## Ni5Ca2O8 in Immm
PBE+U results
net moment: 0.1 μB per atom